Relaxed structures from a DFT study of Ir on B's site in Al7BN8 (Cm)

They can include metastable forms and reference structures, such as a clean host or a free molecule. Learned potentials proposed many of the starting structures, and made any amorphous part.

A periodic cell (Al42B5IrN48, charge -3, net moment 1 μB), relaxed in HSE06:
96
Lattice="9.7657 0 0.0055 4.8829 -9.1373 0.0027 -0.0177 0 -10.5579" pbc="T T T"
Al 4.999 -6.068 -10.528
Al 9.708 -6.12 -10.523
N 12.886 -6.067 -10.515
N 8.003 -3.07 -10.519
Al 9.882 -3.07 -10.526
Al 4.826 -3.018 -10.527
Al 5.013 -0.001 -10.545
N 5.448 -7.619 -9.656
N 10.427 -7.606 -9.666
N 5.546 -1.532 -9.669
N 10.331 -1.518 -9.655
Al 7.361 -7.715 -9.615
Al 12.277 -7.579 -9.643
Al 2.473 -4.575 -9.612
Al 7.355 -4.56 -9.61
N 10.345 -4.614 -9.608
N 5.462 -4.523 -9.611
Al 7.396 -1.558 -9.646
Al 2.477 -1.425 -9.622
N 8.124 -7.117 -8.059
N 3.243 -2.035 -8.073
Al 4.924 -7.587 -7.858
Al 9.88 -7.591 -7.875
Al 4.997 -1.548 -7.88
Al 9.813 -1.547 -7.855
N 12.758 -7.474 -7.794
N 3.009 -4.817 -7.759
Al 9.794 -4.588 -7.829
Al 4.911 -4.549 -7.832
N 7.89 -4.322 -7.758
N 7.879 -1.665 -7.797
Ir 2.64 -0.012 -7.474
N 5.301 -9.134 -7.01
N 5.523 -6.066 -6.984
N 10.619 -6.086 -6.978
B 12.218 -6.115 -7.014
Al 7.36 -5.96 -6.956
Al 2.477 -3.179 -6.959
N 5.738 -3.051 -6.981
N 10.407 -3.071 -6.981
B 7.335 -3.022 -7.017
N 5.55 -0.001 -6.958
Al 7.437 -0.002 -6.953
N 12.762 -6.108 -5.363
N 7.88 -3.03 -5.365
Al 4.879 -6.095 -5.267
Al 5.014 -3.042 -5.251
Al 9.762 -3.044 -5.264
N 8.013 -6.061 -5.229
Al 9.896 -6.096 -5.248
N 3.132 -3.077 -5.233
Al 0.106 0.001 -5.236
Al 4.885 -0.001 -5.204
N 7.98 0 -5.183
N 8.004 -9.136 -4.811
N 5.484 -7.579 -4.334
N 10.414 -7.602 -4.321
Al 12.268 -7.636 -4.325
Al 7.375 -7.546 -4.299
Al 2.502 -4.567 -4.347
N 5.502 -4.592 -4.344
Al 7.384 -4.571 -4.344
N 10.386 -4.546 -4.341
Al 2.493 -1.591 -4.304
N 10.368 -1.558 -4.332
N 5.532 -1.536 -4.324
Al 7.386 -1.503 -4.328
Al 4.958 -7.615 -2.56
Al 9.818 -7.593 -2.568
Al 4.951 -4.556 -2.568
Al 9.833 -4.581 -2.565
Al 4.935 -1.545 -2.572
Al 9.842 -1.522 -2.558
N 12.81 -7.747 -2.477
N 7.901 -7.389 -2.469
N 7.924 -4.653 -2.518
N 3.042 -4.485 -2.522
N 3.018 -1.748 -2.473
N 7.929 -1.391 -2.48
Al 2.521 0 -1.784
N 5.695 -6.076 -1.727
B 7.351 -6.092 -1.678
N 10.419 -6.088 -1.687
Al 12.26 -6.095 -1.673
N 10.578 -3.061 -1.725
B 2.469 -3.046 -1.683
N 5.536 -3.049 -1.691
Al 7.377 -3.042 -1.676
N 0.676 0.001 -1.729
N 5.718 0 -1.75
B 7.35 0 -1.71
N 7.832 -6.076 -0.16
N 2.95 -3.063 -0.167
N 3.179 0 -0.1
N 7.891 0 -0.13
Al 0.016 0 -0.001

A periodic cell (Al42B5IrN48, charge -4), relaxed in HSE06 with forces of up to 0.14 eV/Å left:
96
Lattice="9.7657 0 0.0055 4.8829 -9.1373 0.0027 -0.0177 0 -10.5579" pbc="T T T"
Al 4.974 -6.064 -10.538
N 12.866 -6.087 -10.533
N 7.983 -3.05 -10.536
Al 9.857 -3.074 -10.535
N 5.481 -7.616 -9.672
Al 7.375 -7.603 -9.729
N 10.402 -7.608 -9.7
Al 12.252 -7.592 -9.655
Al 2.492 -1.534 -9.731
N 5.52 -1.53 -9.702
Al 7.37 -1.545 -9.658
N 10.365 -1.521 -9.67
Al 2.466 -4.604 -9.617
N 10.341 -4.615 -9.627
N 5.459 -4.523 -9.63
Al 7.349 -4.533 -9.614
N 8.077 -7.319 -8.088
N 3.194 -1.817 -8.09
Al 4.917 -7.576 -7.883
Al 9.86 -7.615 -7.887
Al 9.801 -1.562 -7.881
Al 4.977 -1.524 -7.889
N 12.772 -7.446 -7.825
N 3.005 -4.759 -7.778
Al 4.914 -4.552 -7.848
Al 9.797 -4.587 -7.845
N 7.887 -4.378 -7.775
N 7.89 -1.69 -7.829
N 0.438 0 -7.094
N 5.527 -6.069 -7.005
Al 7.38 -6.085 -6.981
N 10.603 -6.087 -7.015
B 12.213 -6.089 -7.024
Al 2.498 -3.054 -6.985
N 5.72 -3.053 -7.018
N 10.411 -3.068 -7.003
B 7.33 -3.05 -7.026
N 5.62 -0.001 -7.044
Al 7.473 -0.001 -6.981
Ir 2.562 0.001 -6.261
N 12.754 -6.101 -5.414
N 7.871 -3.037 -5.419
Al 4.866 -6.078 -5.288
Al 9.889 -6.107 -5.274
Al 9.749 -3.06 -5.286
Al 5.007 -3.032 -5.277
Al 0.212 -0.001 -5.265
Al 4.856 -0.001 -5.265
N 8.018 -6.031 -5.24
N 3.136 -3.107 -5.244
N 8.03 0 -5.222
N 10.451 -7.597 -4.378
Al 12.296 -7.648 -4.367
Al 7.309 -7.538 -4.351
Al 2.487 -4.579 -4.377
N 5.495 -4.581 -4.367
Al 7.37 -4.558 -4.373
N 10.378 -4.557 -4.364
Al 2.427 -1.6 -4.353
N 5.569 -1.542 -4.382
Al 7.413 -1.49 -4.37
N 5.4 -7.531 -4.303
N 10.284 -1.608 -4.3
N 3.292 0 -4.189
Al 9.751 -7.609 -2.661
Al 4.868 -1.529 -2.665
Al 4.931 -4.551 -2.595
Al 9.813 -4.587 -2.593
N 12.787 -7.766 -2.484
Al 4.936 -7.606 -2.547
N 7.906 -4.609 -2.541
N 3.023 -4.527 -2.544
N 2.97 -1.841 -2.451
Al 9.82 -1.532 -2.543
N 7.905 -1.37 -2.487
N 7.853 -7.297 -2.448
Al 2.528 0 -1.896
N 5.669 0 -1.789
B 7.323 0 -1.75
B 7.332 -6.054 -1.697
N 10.393 -6.108 -1.732
Al 12.23 -6.124 -1.7
N 5.669 -6.048 -1.718
B 2.45 -3.085 -1.701
N 10.553 -3.091 -1.715
N 5.51 -3.028 -1.735
Al 7.348 -3.013 -1.703
N 0.673 0 -1.742
N 7.84 -6.019 -0.17
N 2.957 -3.118 -0.172
N 3.116 0 -0.075
N 7.889 0 -0.13
Al 9.736 -6.111 -0.006
Al 4.854 -3.027 -0.009
Al 0.028 0 -0.013
Al 4.999 -0.001 -0.03

A periodic cell (Al42B5IrN48, charge +4, net moment 2 μB), relaxed in HSE06 with forces of up to 0.27 eV/Å left:
96
Lattice="9.7657 0 0.0055 4.8829 -9.1373 0.0027 -0.0177 0 -10.5579" pbc="T T T"
N 8 -9.13 -10.518
Al 9.889 -9.135 -10.543
Al 4.995 -6.077 -10.541
N 12.893 -6.093 -10.538
Al 9.876 -3.062 -10.537
N 8.011 -3.041 -10.537
Al 7.33 -7.589 -9.77
Al 2.443 -1.539 -9.806
N 10.383 -7.586 -9.667
Al 12.258 -7.587 -9.683
N 5.491 -1.555 -9.672
Al 7.373 -1.546 -9.688
N 5.475 -7.635 -9.634
Al 2.477 -4.624 -9.646
N 10.364 -4.594 -9.623
N 5.486 -4.546 -9.627
Al 7.364 -4.509 -9.64
N 10.358 -1.5 -9.629
Al 4.876 -7.557 -7.892
N 8.015 -7.536 -7.897
Al 9.98 -7.543 -7.893
Al 4.941 -4.601 -7.862
Al 9.824 -4.549 -7.856
N 3.092 -1.602 -7.928
Al 5.128 -1.605 -7.898
Al 9.747 -1.591 -7.888
N 12.736 -7.506 -7.799
N 3.033 -4.755 -7.8
N 7.914 -4.392 -7.79
N 7.847 -1.637 -7.802
N 5.64 -9.135 -6.997
N 5.525 -6.11 -6.993
N 10.6 -6.054 -6.99
B 12.213 -6.081 -6.977
N 5.714 -3.093 -6.992
B 7.333 -3.064 -6.977
N 10.417 -3.03 -6.993
Ir 2.715 -0.029 -7.027
N 5.379 -0.01 -6.994
Al 7.335 -0.001 -6.978
Al 7.339 -5.958 -6.949
Al 2.462 -3.209 -6.944
N 12.733 -6.09 -5.407
N 7.857 -3.045 -5.411
Al 4.86 -6.091 -5.278
N 8.004 -6.093 -5.252
N 3.127 -3.039 -5.256
Al 9.75 -3.044 -5.272
N 7.962 -0.003 -5.256
N 7.923 -9.115 -5.173
Al 9.89 -6.08 -5.245
Al 5.013 -3.061 -5.244
Al 0.06 -0.008 -5.186
Al 4.992 -0.002 -5.177
Al 12.268 -7.627 -4.351
Al 2.492 -4.551 -4.36
N 5.492 -4.608 -4.356
Al 7.375 -4.583 -4.363
N 10.372 -4.533 -4.357
N 5.465 -7.591 -4.344
N 10.388 -7.612 -4.334
Al 7.323 -7.478 -4.258
Al 2.46 -1.652 -4.251
N 5.505 -1.529 -4.337
Al 7.382 -1.511 -4.348
N 10.368 -1.548 -4.339
Al 4.953 -7.617 -2.555
Al 9.854 -7.598 -2.562
Al 4.96 -4.564 -2.586
Al 9.86 -4.561 -2.582
Al 4.983 -1.54 -2.561
Al 9.833 -1.513 -2.554
N 12.79 -7.75 -2.505
N 7.923 -7.464 -2.48
N 7.914 -4.707 -2.513
N 3.029 -4.435 -2.524
N 3.049 -1.668 -2.47
N 7.916 -1.387 -2.512
Al 7.395 -9.125 -1.7
B 12.231 -9.131 -1.716
N 5.718 -6.089 -1.733
N 10.423 -6.082 -1.717
Al 12.276 -6.076 -1.693
B 7.349 -6.049 -1.706
B 2.467 -3.071 -1.712
N 5.551 -3.067 -1.72
Al 7.397 -3.034 -1.694
N 10.602 -3.046 -1.727
N 0.665 -0.001 -1.715
N 5.712 -0.001 -1.74
N 2.987 -3.088 -0.152
N 7.868 -6.05 -0.146
N 7.866 0 -0.143
Al 14.642 -9.135 0.005
Al 9.775 -6.076 0.002
Al 4.892 -3.07 -0.007

A periodic cell (Al42B5IrN48, charge -2), relaxed in HSE06:
96
Lattice="9.7657 0 0.0055 4.8829 -9.1373 0.0027 -0.0177 0 -10.5579" pbc="T T T"
Al 5.005 -6.076 -10.527
Al 9.718 -6.103 -10.547
N 12.892 -6.081 -10.517
N 8.009 -3.057 -10.52
Al 9.887 -3.063 -10.524
Al 4.836 -3.036 -10.55
Al 5.008 -0.001 -10.549
N 10.421 -7.595 -9.678
Al 12.276 -7.589 -9.655
N 5.537 -1.543 -9.68
Al 7.392 -1.55 -9.657
Al 7.37 -7.67 -9.635
N 5.467 -7.627 -9.641
Al 2.477 -4.592 -9.614
N 10.35 -4.611 -9.608
N 5.468 -4.527 -9.611
Al 7.36 -4.545 -9.612
Al 2.486 -1.47 -9.641
N 10.35 -1.511 -9.639
N 8.087 -7.13 -8.042
N 3.199 -2.005 -8.046
Al 4.922 -7.602 -7.856
Al 9.87 -7.514 -7.91
Al 4.984 -1.624 -7.914
Al 9.807 -1.536 -7.853
N 12.745 -7.511 -7.788
N 3.012 -4.823 -7.76
Al 4.914 -4.573 -7.835
Al 9.796 -4.566 -7.832
N 7.892 -4.314 -7.757
N 7.863 -1.627 -7.791
Ir 2.796 0 -7.324
N 5.547 -9.136 -7.05
N 5.519 -6.083 -6.983
N 10.619 -6.072 -6.978
B 12.22 -6.107 -6.994
N 5.735 -3.064 -6.982
N 10.402 -3.055 -6.98
B 7.336 -3.031 -6.999
N 5.333 -0.001 -7.015
Al 7.305 -0.001 -6.975
Al 7.354 -5.946 -6.944
Al 2.471 -3.193 -6.947
N 12.758 -6.107 -5.375
N 7.875 -3.031 -5.377
Al 4.876 -6.091 -5.265
Al 9.758 -3.048 -5.262
Al 0.143 0 -5.272
N 7.986 -0.001 -5.255
N 8.011 -6.06 -5.221
Al 9.892 -6.095 -5.244
N 3.128 -3.077 -5.225
Al 5.009 -3.043 -5.247
Al 4.837 -0.001 -5.174
N 3.096 0 -4.727
N 5.471 -7.581 -4.341
N 10.42 -7.612 -4.34
Al 12.279 -7.644 -4.344
Al 7.362 -7.529 -4.27
Al 2.499 -4.57 -4.341
N 5.501 -4.592 -4.345
Al 7.382 -4.568 -4.338
N 10.384 -4.546 -4.342
Al 2.479 -1.608 -4.273
N 10.355 -1.557 -4.339
N 5.538 -1.526 -4.343
Al 7.397 -1.495 -4.346
Al 4.957 -7.621 -2.562
Al 9.823 -7.592 -2.577
Al 4.955 -4.561 -2.568
Al 9.837 -4.577 -2.565
Al 4.94 -1.546 -2.581
Al 9.841 -1.517 -2.559
N 12.809 -7.755 -2.493
N 7.928 -4.652 -2.516
N 3.046 -4.486 -2.518
N 3.023 -1.756 -2.451
N 7.927 -1.383 -2.495
N 7.907 -7.382 -2.447
Al 2.527 0 -1.768
N 5.712 0 -1.752
N 5.698 -6.08 -1.724
B 7.356 -6.086 -1.676
N 10.428 -6.087 -1.7
Al 12.267 -6.101 -1.68
B 2.473 -3.052 -1.68
N 10.581 -3.057 -1.721
N 5.545 -3.05 -1.704
Al 7.384 -3.038 -1.683
N 0.681 0 -1.725
B 7.349 -0.001 -1.723
N 7.84 -6.063 -0.153
N 2.958 -3.076 -0.157
N 3.163 -0.001 -0.053
N 7.893 -0.001 -0.136
Al 0.024 0 0

A periodic cell (Al42B5IrN48, charge -1, net moment 1 μB), relaxed in HSE06:
96
Lattice="9.7657 0 0.0055 4.8829 -9.1373 0.0027 -0.0177 0 -10.5579" pbc="T T T"
Al 4.884 -9.135 -10.549
Al 5.001 -6.08 -10.526
Al 9.738 -6.092 -10.548
N 12.894 -6.086 -10.52
N 8.011 -3.053 -10.527
Al 9.881 -3.064 -10.532
N 3.124 0.001 -10.533
Al 5.006 0.001 -10.537
Al 7.365 -7.6 -9.671
N 10.412 -7.592 -9.668
Al 12.272 -7.589 -9.651
Al 2.467 -1.553 -9.727
N 5.538 -1.547 -9.687
Al 7.394 -1.547 -9.664
N 5.476 -7.63 -9.627
Al 2.481 -4.604 -9.622
N 10.358 -4.603 -9.61
N 5.471 -4.533 -9.613
Al 7.36 -4.528 -9.615
N 10.35 -1.513 -9.636
N 3.182 -1.945 -8.094
N 8.053 -7.247 -8.01
Al 9.862 -7.53 -7.901
Al 5 -1.636 -7.926
Al 9.797 -1.547 -7.85
Al 4.928 -7.612 -7.842
N 12.75 -7.519 -7.785
N 3.017 -4.811 -7.768
Al 4.922 -4.589 -7.836
Al 9.806 -4.566 -7.834
N 7.898 -4.337 -7.764
N 7.859 -1.63 -7.794
Ir 2.816 -0.096 -7.108
N 5.524 -6.094 -6.979
N 10.613 -6.079 -6.982
B 12.219 -6.105 -6.987
Al 7.362 -5.971 -6.954
Al 2.476 -3.175 -6.973
N 5.729 -3.073 -6.985
N 10.406 -3.056 -6.983
B 7.334 -3.04 -6.994
N 0.683 -0.021 -7.022
N 5.324 -0.019 -7.001
Al 7.302 -0.007 -6.969
N 12.752 -6.098 -5.382
N 7.87 -3.028 -5.385
Al 4.874 -6.087 -5.265
Al 9.76 -3.041 -5.264
Al 5 -9.133 -5.249
Al 9.752 -9.127 -5.156
N 12.855 -9.134 -5.246
N 8.01 -6.062 -5.227
Al 9.89 -6.088 -5.242
N 3.125 -3.052 -5.244
Al 5.005 -3.039 -5.248
N 7.944 -9.095 -4.886
Al 2.498 -4.551 -4.357
N 5.5 -4.588 -4.35
N 5.466 -7.577 -4.332
N 10.415 -7.605 -4.328
Al 12.277 -7.634 -4.34
Al 7.353 -7.511 -4.263
Al 7.381 -4.568 -4.348
N 10.384 -4.539 -4.348
Al 2.479 -1.579 -4.293
N 5.525 -1.518 -4.334
Al 7.39 -1.494 -4.342
N 10.357 -1.547 -4.336
Al 4.953 -7.619 -2.553
Al 9.837 -7.583 -2.562
Al 4.958 -4.561 -2.575
Al 9.84 -4.572 -2.572
Al 4.953 -1.545 -2.566
Al 9.842 -1.512 -2.556
N 12.806 -7.751 -2.491
N 7.927 -4.665 -2.518
N 3.045 -4.466 -2.53
N 3.034 -1.705 -2.465
N 7.927 -1.38 -2.495
N 7.917 -7.411 -2.443
N 5.562 -9.133 -1.71
Al 7.402 -9.128 -1.711
N 10.589 -9.133 -1.737
B 12.232 -9.133 -1.713
N 5.706 -6.08 -1.722
B 7.356 -6.077 -1.686
N 10.435 -6.076 -1.7
Al 12.273 -6.091 -1.686
B 2.474 -3.061 -1.71
N 5.552 -3.054 -1.709
N 10.589 -3.052 -1.727
Al 7.389 -3.039 -1.69
N 7.854 -6.048 -0.151
N 2.972 -3.095 -0.187
N 12.774 -9.134 -0.129
Al 4.872 -3.047 0

A periodic cell (Al42B5IrN48, charge +3, net moment 1 μB), relaxed in DD-RSH-CAM with forces of up to 0.33 eV/Å left:
96
Lattice="9.7657 0 0.0055 4.8829 -9.1373 0.0027 -0.0177 0 -10.5579" pbc="T T T"
Al 9.884 -9.136 -10.548
Al 4.986 -6.07 -10.549
N 12.889 -6.09 -10.539
Al 9.872 -3.058 -10.546
N 8.008 -3.041 -10.542
N 3.112 -0.001 -10.528
Al 7.318 -7.595 -9.799
Al 2.443 -1.541 -9.775
N 10.375 -7.582 -9.667
Al 12.253 -7.587 -9.695
Al 2.473 -4.62 -9.655
Al 7.355 -4.51 -9.655
N 5.496 -1.548 -9.671
Al 7.369 -1.547 -9.693
N 5.467 -7.633 -9.637
N 10.362 -4.59 -9.627
N 5.479 -4.54 -9.63
N 10.355 -1.499 -9.634
N 7.994 -7.551 -7.934
Al 4.866 -7.537 -7.894
Al 9.996 -7.537 -7.895
Al 4.943 -4.584 -7.866
Al 9.826 -4.539 -7.863
N 3.134 -1.578 -7.911
Al 5.091 -1.587 -7.901
Al 9.759 -1.586 -7.891
N 12.734 -7.499 -7.804
N 3.032 -4.737 -7.799
N 7.916 -4.391 -7.8
N 7.853 -1.632 -7.805
Ir 7.564 -9.099 -6.979
N 10.278 -9.129 -6.984
Al 12.23 -9.136 -6.979
N 5.534 -6.099 -6.997
B 12.212 -6.068 -6.976
N 10.596 -6.049 -6.988
Al 2.461 -3.173 -6.956
N 5.714 -3.074 -6.993
B 7.328 -3.052 -6.981
N 10.412 -3.03 -6.992
N 0.724 0.001 -7.012
Al 7.346 -5.935 -6.947
N 12.741 -6.091 -5.406
N 7.855 -3.043 -5.408
Al 4.865 -6.086 -5.274
N 8.005 -6.091 -5.255
N 3.12 -3.045 -5.258
Al 9.744 -3.046 -5.272
Al 4.93 -9.131 -5.174
Al 9.894 -9.132 -5.173
N 12.837 -9.133 -5.25
Al 9.892 -6.071 -5.239
Al 5.006 -3.059 -5.244
N 3.02 -0.019 -5.172
Al 2.492 -4.555 -4.354
N 5.496 -4.603 -4.36
N 10.378 -4.528 -4.357
N 5.488 -7.588 -4.347
N 10.386 -7.606 -4.336
Al 12.264 -7.619 -4.338
Al 7.374 -4.576 -4.348
N 5.503 -1.523 -4.341
Al 7.382 -1.511 -4.341
N 10.358 -1.543 -4.346
Al 7.339 -7.463 -4.234
Al 2.444 -1.675 -4.242
Al 9.854 -7.588 -2.551
Al 4.958 -4.555 -2.58
Al 9.841 -4.575 -2.577
Al 4.968 -1.544 -2.557
N 12.803 -7.741 -2.512
Al 4.945 -7.621 -2.549
N 7.933 -7.471 -2.474
N 7.92 -4.695 -2.522
N 3.038 -4.439 -2.525
N 3.046 -1.668 -2.48
Al 9.825 -1.511 -2.547
N 7.919 -1.391 -2.514
N 5.552 -9.134 -1.71
N 10.589 -9.134 -1.74
N 5.714 -6.084 -1.735
B 7.338 -6.052 -1.713
N 10.432 -6.076 -1.712
Al 12.265 -6.084 -1.701
B 2.455 -3.079 -1.714
N 5.55 -3.054 -1.715
Al 7.382 -3.047 -1.703
N 10.596 -3.045 -1.733
Al 2.503 -0.004 -1.711
B 7.337 0.001 -1.729
N 12.748 -9.136 -0.139
N 7.866 -6.05 -0.144
N 2.984 -3.081 -0.143
Al 9.767 -6.07 -0.011
Al 4.885 -3.058 -0.013
Al 9.75 0 -0.006

A periodic cell (Al42B5IrN48, charge +2), relaxed in DD-RSH-CAM:
96
Lattice="9.7657 0 0.0055 4.8829 -9.1373 0.0027 -0.0177 0 -10.5579" pbc="T T T"
N 7.996 -9.134 -10.518
Al 9.886 -9.134 -10.544
Al 4.992 -6.074 -10.545
N 12.892 -6.088 -10.538
Al 9.874 -3.057 -10.541
N 8.009 -3.042 -10.541
Al 7.328 -7.589 -9.766
Al 2.446 -1.542 -9.768
N 10.386 -7.581 -9.67
Al 12.257 -7.584 -9.685
Al 2.474 -4.62 -9.654
Al 7.357 -4.511 -9.652
N 5.502 -1.549 -9.674
Al 7.373 -1.547 -9.687
N 5.47 -7.63 -9.634
N 10.361 -4.593 -9.625
N 5.479 -4.538 -9.629
N 10.353 -1.5 -9.632
Al 4.883 -7.57 -7.877
N 8.014 -7.499 -7.934
Al 9.957 -7.533 -7.902
Al 4.939 -4.592 -7.862
Al 9.821 -4.539 -7.858
N 3.131 -1.629 -7.935
Al 5.073 -1.596 -7.905
Al 9.766 -1.562 -7.875
N 12.736 -7.502 -7.801
N 3.028 -4.742 -7.799
N 7.91 -4.39 -7.797
N 7.849 -1.632 -7.802
N 5.585 -9.135 -7.002
Ir 7.612 -9.131 -7.022
N 10.247 -9.134 -6.989
Al 12.212 -9.134 -6.971
N 5.526 -6.1 -6.995
N 10.597 -6.052 -6.992
B 12.209 -6.075 -6.978
Al 7.344 -5.96 -6.957
Al 2.462 -3.169 -6.961
N 5.713 -3.077 -6.996
B 7.327 -3.051 -6.982
N 10.409 -3.03 -6.992
N 12.742 -6.087 -5.404
N 7.859 -3.042 -5.406
Al 4.867 -6.087 -5.273
N 8.001 -6.093 -5.254
N 3.118 -3.037 -5.257
Al 9.749 -3.044 -5.27
Al 4.946 -9.133 -5.205
Al 9.854 -9.133 -5.165
N 12.84 -9.134 -5.249
Al 9.888 -6.078 -5.242
Al 5.005 -3.052 -5.245
N 7.933 -9.134 -5.135
N 5.491 -4.597 -4.36
Al 7.371 -4.584 -4.356
Al 2.489 -4.545 -4.358
N 10.374 -4.533 -4.357
N 5.472 -7.587 -4.344
N 10.392 -7.605 -4.332
Al 12.263 -7.624 -4.343
Al 7.333 -7.497 -4.259
Al 2.45 -1.634 -4.261
N 5.509 -1.524 -4.335
Al 7.38 -1.505 -4.345
N 10.355 -1.543 -4.342
Al 4.944 -7.621 -2.554
Al 9.851 -7.586 -2.554
Al 4.958 -4.557 -2.58
Al 9.841 -4.573 -2.577
Al 4.967 -1.544 -2.558
Al 9.828 -1.509 -2.552
N 12.802 -7.741 -2.51
N 7.928 -7.464 -2.479
N 7.921 -4.691 -2.525
N 3.038 -4.438 -2.526
N 3.044 -1.664 -2.481
N 7.92 -1.388 -2.512
N 5.553 -9.134 -1.711
Al 7.387 -9.133 -1.702
N 10.59 -9.133 -1.738
B 12.223 -9.134 -1.723
N 5.712 -6.084 -1.734
B 7.34 -6.06 -1.716
N 10.435 -6.074 -1.714
Al 12.268 -6.085 -1.701
B 2.457 -3.072 -1.717
N 5.551 -3.055 -1.716
Al 7.385 -3.046 -1.704
N 10.595 -3.045 -1.73
N 12.755 -9.134 -0.133
N 7.868 -6.051 -0.144
N 2.985 -3.08 -0.147
Al 14.643 -9.134 0
Al 9.77 -6.074 -0.012
Al 4.887 -3.057 -0.015

A periodic cell (Al42B5IrN48, charge +1, net moment 1 μB), relaxed in DD-RSH-CAM:
96
Lattice="9.7657 0 0.0055 4.8829 -9.1373 0.0027 -0.0177 0 -10.5579" pbc="T T T"
Al 4.995 -6.082 -10.539
N 12.893 -6.095 -10.535
Al 9.876 -3.061 -10.541
N 8.01 -3.046 -10.539
N 3.112 -0.002 -10.502
Al 5.003 0 -10.539
Al 7.347 -7.583 -9.718
N 10.389 -7.584 -9.666
Al 12.258 -7.589 -9.672
Al 2.457 -1.57 -9.749
N 5.515 -1.554 -9.681
Al 7.379 -1.549 -9.681
N 5.477 -7.632 -9.628
Al 2.478 -4.624 -9.648
N 10.362 -4.597 -9.622
N 5.476 -4.54 -9.625
Al 7.357 -4.514 -9.641
N 10.355 -1.51 -9.634
N 3.142 -1.777 -7.993
Al 4.897 -7.588 -7.862
Al 9.916 -7.529 -7.897
N 8.021 -7.409 -7.923
Al 4.935 -4.6 -7.853
Al 9.818 -4.548 -7.851
Al 5.033 -1.627 -7.918
Al 9.776 -1.563 -7.867
N 12.739 -7.515 -7.797
N 3.025 -4.78 -7.793
N 7.907 -4.375 -7.788
N 7.853 -1.635 -7.803
Ir 2.752 -0.039 -7.071
N 5.527 -6.102 -6.988
N 10.603 -6.063 -6.989
B 12.214 -6.088 -6.987
Al 7.353 -5.966 -6.953
Al 2.469 -3.186 -6.976
N 5.721 -3.082 -6.995
B 7.33 -3.054 -6.99
N 10.409 -3.044 -6.989
N 0.691 -0.013 -7.018
N 5.335 -0.013 -7.004
Al 7.316 -0.007 -6.978
N 12.748 -6.091 -5.395
N 7.865 -3.037 -5.397
N 12.841 -9.135 -5.253
Al 4.872 -6.088 -5.27
N 3.121 -3.037 -5.26
Al 9.757 -3.042 -5.269
Al 4.961 -9.133 -5.228
Al 9.821 -9.128 -5.168
N 8.007 -6.077 -5.24
Al 9.89 -6.079 -5.242
Al 5.007 -3.048 -5.249
N 7.935 -9.102 -5.098
N 5.495 -4.593 -4.357
Al 7.375 -4.579 -4.352
Al 2.494 -4.542 -4.362
N 10.381 -4.534 -4.354
N 5.473 -7.587 -4.343
N 10.401 -7.606 -4.331
Al 12.269 -7.628 -4.345
Al 7.347 -7.508 -4.273
Al 2.468 -1.601 -4.286
N 5.511 -1.518 -4.338
Al 7.382 -1.501 -4.347
N 10.361 -1.54 -4.344
Al 4.951 -7.624 -2.557
Al 9.85 -7.587 -2.556
Al 4.961 -4.56 -2.58
Al 9.843 -4.574 -2.578
Al 4.967 -1.544 -2.561
Al 9.838 -1.509 -2.557
N 12.806 -7.746 -2.506
N 7.927 -7.457 -2.47
N 7.926 -4.687 -2.52
N 3.043 -4.447 -2.532
N 3.045 -1.665 -2.483
N 7.925 -1.388 -2.51
N 5.557 -9.135 -1.708
Al 7.392 -9.131 -1.688
N 10.59 -9.134 -1.734
B 12.229 -9.135 -1.718
N 5.713 -6.086 -1.73
B 7.348 -6.071 -1.706
N 10.438 -6.075 -1.711
Al 12.273 -6.088 -1.699
B 2.465 -3.072 -1.718
N 5.555 -3.056 -1.719
Al 7.389 -3.045 -1.702
N 10.595 -3.048 -1.732
N 2.985 -3.093 -0.17
N 12.763 -9.136 -0.131
N 7.868 -6.053 -0.142
Al 9.77 -6.079 -0.008
Al 4.886 -3.059 -0.016
Al 0.007 0 -0.001
